- Li₂CeSnCl₈ [P1̄]: r2SCAN + spin-orbit coupling spin-orbit-induced spin splitting in the valence band 0.00 meV, spin-splitting coefficient αVB 0.00 eV Å, spin splitting ΔCB 0.00 meV, spin-splitting strength α in the conduction band 0.00 eV Å
- NaAgCaBr4 [Imma]: r2SCAN + spin-orbit coupling spin-orbit-induced spin splitting in the valence band 0.00 meV, spin-splitting coefficient αVB 0.00 eV Å, spin splitting ΔCB 0.00 meV, spin-splitting strength α in the conduction band 0.00 eV Å
- HgZr₂Br₄ [C2/m]: r2SCAN + spin-orbit coupling spin-orbit-induced spin splitting in the valence band 0.00 meV, spin-splitting coefficient αVB 0.00 eV Å, spin splitting ΔCB 0.00 meV, spin-splitting strength α in the conduction band 0.00 eV Å
- La2TeO6 [P21/c]: r2SCAN + spin-orbit coupling spin-orbit-induced spin splitting in the valence band 0.00 meV, spin-splitting coefficient αVB 0.00 eV Å, spin splitting ΔCB 0.00 meV, spin-splitting strength α in the conduction band 0.00 eV Å
- K₂CeSc₂S₆ [C2/m]: r2SCAN + spin-orbit coupling spin-orbit-induced spin splitting in the valence band 0.00 meV, spin-splitting coefficient αVB 0.00 eV Å, spin splitting ΔCB 0.00 meV, spin-splitting strength α in the conduction band 0.00 eV Å
- CaMgTi2O6 [C2/c]: r2SCAN + spin-orbit coupling spin-orbit-induced spin splitting in the valence band 0.00 meV, spin-splitting coefficient αVB 0.00 eV Å, spin splitting ΔCB 0.00 meV, spin-splitting strength α in the conduction band 0.00 eV Å
- C₁₀H₁₁Cl₂N₃Pd [P1̄]: r2SCAN + spin-orbit coupling spin-orbit-induced spin splitting in the valence band 0.00 meV, spin-splitting coefficient αVB 0.00 eV Å, spin splitting ΔCB 0.00 meV, spin-splitting strength α in the conduction band 0.00 eV Å
- Rb2HgCl4 [P21/m]: r2SCAN + spin-orbit coupling spin-orbit-induced spin splitting in the valence band 0.00 meV, spin-splitting coefficient αVB 0.00 eV Å, spin splitting ΔCB 0.00 meV, spin-splitting strength α in the conduction band 0.00 eV Å
- Cs₂KLaF₆ [P2₁/c]: r2SCAN + spin-orbit coupling spin-orbit-induced spin splitting in the valence band 0.00 meV, spin-splitting coefficient αVB 0.00 eV Å, spin splitting ΔCB 0.00 meV, spin-splitting strength α in the conduction band 0.00 eV Å
- LiHgBr₃ [Cmc2₁]: r2SCAN + spin-orbit coupling spin-orbit-induced spin splitting in the valence band 10 meV, spin splitting ΔCB 0.00 meV
- Ca₃SiP₄ [Pnma]: r2SCAN + spin-orbit coupling spin-orbit-induced spin splitting in the valence band 0.00 meV, spin-splitting coefficient αVB 0.00 eV Å, spin splitting ΔCB 0.00 meV, spin-splitting strength α in the conduction band 0.00 eV Å
- WTeSe [P-3m1]: r2SCAN + spin-orbit coupling spin-orbit-induced spin splitting in the valence band 0.00 meV, spin-splitting coefficient αVB 0.00 eV Å, spin splitting ΔCB 0.00 meV, spin-splitting strength α in the conduction band 0.00 eV Å
- Li₂NbO₂N [C2/c]: r2SCAN + spin-orbit coupling spin-orbit-induced spin splitting in the valence band 0.00 meV, spin-splitting coefficient αVB 0.00 eV Å, spin splitting ΔCB 0.00 meV, spin-splitting strength α in the conduction band 0.00 eV Å
- Rb₂Ag₂MgCl₆ [R3̄m]: r2SCAN + spin-orbit coupling spin-orbit-induced spin splitting in the valence band 0.00 meV, spin-splitting coefficient αVB 0.00 eV Å, spin splitting ΔCB 0.00 meV, spin-splitting strength α in the conduction band 0.00 eV Å
- CdHF₃ [P2₁/c]: r2SCAN + spin-orbit coupling spin-orbit-induced spin splitting in the valence band 0.00 meV, spin-splitting coefficient αVB 0.00 eV Å, spin splitting ΔCB 0.00 meV, spin-splitting strength α in the conduction band 0.00 eV Å
- KTl2Cl4 [C2/m]: r2SCAN + spin-orbit coupling spin-orbit-induced spin splitting in the valence band 0.00 meV, spin-splitting coefficient αVB 0.00 eV Å, spin splitting ΔCB 0.00 meV, spin-splitting strength α in the conduction band 0.00 eV Å
- Ba4AsI5 [C2/m]: r2SCAN + spin-orbit coupling spin-orbit-induced spin splitting in the valence band 0.00 meV, spin-splitting coefficient αVB 0.00 eV Å, spin splitting ΔCB 0.00 meV, spin-splitting strength α in the conduction band 0.00 eV Å
- K2S2O7 [C2/c]: r2SCAN + spin-orbit coupling spin-orbit-induced spin splitting in the valence band 0.00 meV, spin-splitting coefficient αVB 0.00 eV Å, spin splitting ΔCB 0.00 meV, spin-splitting strength α in the conduction band 0.00 eV Å
- P-Cu₂WS₄: r2SCAN + spin-orbit coupling spin-orbit-induced spin splitting in the valence band 0.00 meV, spin splitting ΔCB 28 meV, spin-splitting strength α in the conduction band 0.34 eV Å
- C₂₈H₂₂N₄O₂ [P1̄]: r2SCAN + spin-orbit coupling spin-orbit-induced spin splitting in the valence band 0.00 meV, spin-splitting coefficient αVB 0.00 eV Å, spin splitting ΔCB 0.00 meV, spin-splitting strength α in the conduction band 0.00 eV Å
- GeH₂I₂ [C2/m]: r2SCAN + spin-orbit coupling spin-orbit-induced spin splitting in the valence band 0.00 meV, spin-splitting coefficient αVB 0.00 eV Å, spin splitting ΔCB 0.00 meV, spin-splitting strength α in the conduction band 0.00 eV Å
- C₈H₁₀N₆O₅ [P2₁]: r2SCAN + spin-orbit coupling spin-orbit-induced spin splitting in the valence band 0.00 meV, spin splitting ΔCB 0.00 meV
- CaZnOSe [Cmc2₁]: r2SCAN + spin-orbit coupling spin-orbit-induced spin splitting in the valence band 0.00 meV, spin-splitting coefficient αVB 0.11 eV Å, spin splitting ΔCB 0.00 meV, spin-splitting strength α in the conduction band 0.06 eV Å
- SrCa₃La₂Sb₂O₁₂ [P1]: r2SCAN + spin-orbit coupling spin-orbit-induced spin splitting in the valence band 3 meV, spin splitting ΔCB 0.00 meV